{"formula": "AlMe3 adsorbed on amorphous SiO2 with 4.1 F per nm²", "case": "molecular adsorption, coverage 0.69 nm⁻²", "xc": "CCSD(T)-corrected RPA+rSE//r²SCAN+rVV10", "remark": "not checked against measurements; one small patch, and a learned potential made the glass; counts from the monomer, though the vapour can be largely dimers; the surface is metastable, as it has a lower form; at best metastable, as a reacted form is lower in r2SCAN+rVV10", "adsorption energy (negative if bound) [eV]": -0.49}